| Compound | Space group | Case | Method | Remark | Charge-state transition level (−/3−) referenced to the VBM [eV] | Linear pressure coefficient of ε(-1/-3) − E_VBM [meV/GPa] | Rate of change with pressure of EC − ET for the (-1/-3) level [meV/GPa] |
|---|---|---|---|---|---|---|---|
| HfO₂ (hafnium oxide) | Pca2₁, orthorhombic | Mg-for-Hf substitution neighboring a F-for-O substitution, in its lowest form at each charge | DFT-r2SCAN | one charge would lose its carrier to a band; not checked against measurements | 4.96 | 18 | -7 |